Calculated properties

Formula; Space group; Functional; Remark; Formation energy [eV per atom]
VW3; No. 71; DFT (PBEsol); -; -0.08
Na5CuSbAs; R3m; HSE06 hybrid DFT; -; -0.43
LiPtTiTl; No. 216; HSE06 hybrid DFT; doubtful: it includes the strain energy of another functional's geometry; -0.55
Ta2NiAl3; P63/mmc; rev-vdW-DF2; -; -0.47
BNS2Y4; No. 10; PET-OMat-S (machine-learned potential); -; -1.52
O6PbRuTe; No. 149; LAK; doubtful: it includes the strain energy of another functional's geometry; -1.37
BCLi; No. 187; PET-OMat-S (machine-learned potential); -; -0.42
BrI2KSn; No. 11; optB88-vdW; -; -1.47